First-principles data

We ran r²SCAN+rVV10 on a surface O atom (bonded to 4 La; 0.6 Å below the adsorbate-free surface's top heavy atom) beside intact adsorbed pyridine on bare hexagonal La2O3(0001) surface (at a coverage of 0.83/nm²) and found that its shortest O-La bond distance is 2.34 Å and its d_max(O–La) is 2.93 Å.